Simulation summary

DD-PBE0 on HSE06 geometries gives a Zr–vacancy defect pair (Zr_{Hf}–V_{O}) in monoclinic hafnium dioxide (space group #14) (charge +1, spin 1/2, on the O site with 3 Hf at a mean 2.08 Å, about C1 symmetry, nucleus: O with 3 Hf at 2.06 to 2.10 Å, 3.62 Å from the atom with the most spin) an isotropic ¹⁷O hyperfine constant A_iso of -10.0 MHz, a ¹⁷O anisotropic hfi parameter (A∥ − a)/2 of -2.97 MHz, a ¹⁷O nuclear quadrupole coupling e²Qq/h of 0.75 MHz and a spin density integrated over the atom's Voronoi cell of 0.042 electrons. DD-PBE0 on HSE06 geometries predicts that an Al–F defect pair (Al_{Zr}–Fᵢ) in baddeleyite (zirconium oxide) (charge -1, spin 1/2, about C1 symmetry, nucleus: O with 1 O at 2.07 Å and 3 Zr at 2.21 to 2.26 Å, part of the defect and with the most spin) (remark: this charge is never the stable one) has an isotropic ¹⁷O hyperfine constant A_iso of -51.3 MHz, a ¹⁷O anisotropic hfi parameter (A∥ − a)/2 of -97.4 MHz, a ¹⁷O nuclear quadrupole coupling e²Qq/h of -9.04 MHz and a spin density integrated over the atom's Voronoi cell of 0.611 electrons. r²SCAN on HSE06 geometries gives Hf on Al's site next to a vacancy of O in θ-Al2O3 (space group C2/m) (charge 0, spin 1/2, on the Al site with 6 O at a mean 1.93 Å and the O site with 3 Al at a mean 1.79 Å, about Cs symmetry, nucleus: O with 2 Al at 1.75 to 1.89 Å and 1 Hf at 2.07 Å, 2.07 Å from the atom with the most spin, mean of 2 alike) (remark: in a test radical the isotropic part was over 25% off the all-electron value) an isotropic ¹⁷O hyperfine constant A_iso of -5.65 MHz and a ¹⁷O anisotropic hfi parameter (A∥ − a)/2 of -4.89 MHz. DD-PBE0 on HSE06 geometries gives C on O's site next to W on Hf's site in HfZrO4 (space group Pc) (polar orthorhombic phase, Hf and Zr in alternate (001) planes, charge +1, spin 1/2, on the O site with 2 Hf and 1 Zr at a mean 2.11 Å, about C1 symmetry, nucleus: O with 1 W at 2.01 Å and 2 Zr at 2.10 to 2.22 Å, 2.78 Å from the atom with the most spin) (remark: this charge is never the stable one) an isotropic ¹⁷O hyperfine constant A_iso of -6.53 MHz, a ¹⁷O anisotropic hfi parameter (A∥ − a)/2 of -5.95 MHz, a ¹⁷O nuclear quadrupole coupling e²Qq/h of -3.55 MHz and a spin density integrated over the atom's Voronoi cell of 0.036 electrons.